When the (100) surface of Si2CGe (Pmn21) (8.2 Å film) is calculated with PBE+D3(BJ), the ionization potential is 4.73 eV.
We ran PBEsol on the (111) surface of diamond cubic Si (Fd-3m) (6.3 Å film, hydrogen-capped) and found that its ionization potential is 4.88 eV.
We ran r2SCAN+D3(BJ)-ATM on a (010) film of Hg2ZnTe3 (about 13 Å thick ({110} on the underlying cubic axes)) and found that its ionization potential is 5.04 eV.
Experiment gives CsCl (Pm-3m) an ionisation energy of 7.71 eV (photoelectric threshold). When the (001) surface of rocksalt caesium chloride (Fm-3m, No. 225) (film thickness 6.9 Å) is calculated with HSE06, the ionization potential is 6.64 eV.
We ran HSE06 on a substitutional oxygen atom (O_{C}) in a sheet of C (carbon) (sublattice concentration 1/32) and found that its ionization potential is 4.29 eV.
We ran LDA on the (110) surface of 3C-SiC (F-43m) (4.6 Å film, hydrogen-capped) and found that its ionization potential is 5.41 eV.
When HgSe (F-43m) is measured, the ionisation energy is 5.8 eV (photoelectric threshold). When the (110) surface of tiemannite (mercury(II) selenide) (film thickness 17.4 Å) is calculated with LDA, the ionization potential is 5.48 eV.
When a neutral sulfur-site vacancy (V_{S}) in a sheet of WS2 (tungsten(IV) sulfide) (cell size N_atoms = 36) is calculated with PBEsol, the ionization potential is 5.71 eV.
When the (10-10) surface of KTlCl2 (P-3m1) (11.2 Å film) is calculated with PBEsol, the ionization potential is 6.06 eV.
Experimentally, SiO2 (amorphous) has an ionisation energy of 9.4 eV. We ran HSE06@PBE on the (110) surface of stishovite (SiO2) (P42/mnm) (12.0 Å film) and found that its ionization potential is 9.37 eV.
When the (11-20) surface of CuPt-type Ga2AsSb (film thickness 10.4 Å) is calculated with PBE, the ionization potential is 4.66 eV.
When the (001) surface of MgSiO3 (magnesium metasilicate) (C2/m, No. 12) (film thickness 22.2 Å) is calculated with LDA, the ionization potential is 6.40 eV.
When the (100) surface of GaAl2As3 (I-4m2, No. 119) (film thickness 8.0 Å) is calculated with PBE, the ionization potential is 5.22 eV.
When the (11-20) surface of InAlN2 (P3m1, No. 156) (film thickness 6.7 Å) is calculated with PBE+D3, the ionization potential is 5.42 eV.
We ran HSE06@PBE on a two-dimensional crystal of W2S3Se (Pm, No. 6) (2-layer slab) (remark: doubtful) and found that its ionization potential is 4.96 eV.
We ran LDA on the (110) surface of CsRbFCl (P4mm, No. 99) (film thickness 12.6 Å) and found that its ionization potential is 5.99 eV.
We ran r²SCAN on the (110) surface of cubic KSF (film thickness 8.6 Å) and found that its ionization potential is 8.74 eV.
When the (11-20) surface of GaAl4P5 (R3m) (3.9 Å film) is calculated with r²SCAN, the ionization potential is 6.19 eV.
Measurements on CsI (Pm-3m) find an ionisation energy of 6.4 eV (photoemission threshold). We ran LDA on the (110) surface of CsI (Fm-3m) (5.4 Å film) and found that its ionization potential is 5.60 eV.
Experiment gives LiF (Fm-3m) an ionisation energy of 12 eV (approximate value, top of F 2p valence band). When the (001) surface of LiF (lithium fluoride) (Fm-3m, No. 225) (film thickness 16.0 Å) is calculated with rSCAN, the ionization potential is 8.18 eV.
When a two-dimensional crystal of PbBr2 (plumbous bromide) (Cmce, No. 64) (2-layer slab) is calculated with LDA, the ionization potential is 6.83 eV.
We ran PBEsol on the (010) surface of SnGe3Te4 (Cm, No. 8) (film thickness 8.4 Å) and found that its ionization potential is 4.54 eV.
When the (11-20) surface of GeSi5 (P3m1) (5.8 Å film, hydrogen-capped) is calculated with LDA, the ionization potential is 4.73 eV.
When the (010) surface of SnSiO4 (Cmmm, No. 65) (film thickness 12.9 Å) is calculated with WC, the ionization potential is 7.30 eV.
We ran PBE on the (11-20) surface of Ga2NAs (R3m, No. 160) (film thickness 7.2 Å) and found that its ionization potential is 4.87 eV.
When the (100) surface of trirutile magnesium ditantalate (film thickness 7.1 Å) is calculated with PBEsol, the ionization potential is 8.01 eV.
We ran PBEsol on the (010) surface of PbSnS2 (Amm2, No. 38) (film thickness 6.1 Å) and found that its ionization potential is 4.76 eV.
We ran HSE06 on the (100) surface of Pb2SnSeTe2 (Imm2) (8.9 Å film) and found that its ionization potential is 4.69 eV.
When the (111) surface of antifluorite dicalcium silicide (film thickness 4.1 Å) is calculated with r²SCAN, the ionization potential is 2.80 eV.
We ran PBEsol on the (110) surface of ScInN2 (P4/mmm, No. 123) (film thickness 4.6 Å) and found that its ionization potential is 3.88 eV.
When the (001) surface of MgTiO3 (magnesium titanium trioxide) (C2/m, No. 12) (film thickness 19.1 Å) is calculated with PBEsol, the ionization potential is 6.48 eV.
We ran PBE on the (100) surface of SiGe (Pmma) (4.0 Å film, hydrogen-capped) and found that its ionization potential is 5.05 eV.